{"compound": "Ru(0001) with one hcp-bound O atom per four top-layer Ru atoms (2×2 periodicity)", "system": "surface Ru atom (bonded to 9 Ru, and to C of the adsorbate; 1.1 Å below the adsorbate-free surface's top heavy atom) beside intact adsorbed CO, surface coverage 0.99 nm⁻²", "method": "PBEsol ΔSCF on r2SCAN+rVV10 geometries", "core-level Ru 3d5/2 binding energy (from the Fermi level, calibrated to one measured line) [eV]": 279.78, "core-level Ru 3d5/2 binding-energy shift (relative to the substrate's own line) [eV]": -0.21}